Calculated properties

non-crystalline InGaZnO4 formed by cooling at 3 kelvin per picosecond, O atom (bonded to 1 Ga and 3 Zn; 3.48 Å from the defect) at interstitial H (charge +1; as a hydroxyl; nearest metals Ga at 2.3 Å, Zn at 2.4 Å, Zn at 2.5 Å, Ga at 2.6 Å and Zn at 3.2 Å) by r2SCAN (remark: not checked against measurements; a learned potential made the glass; without the cell's charged background, about 0.2 eV higher per unit of positive charge; with the core hole its sign may differ) → initial-state ΔBE(O 1s) vs. the O mean in the defect-free film 0.08 eV, initial-state O 1s core-level shift (CLS) from the same atom's binding energy in the pristine structure -0.04 eV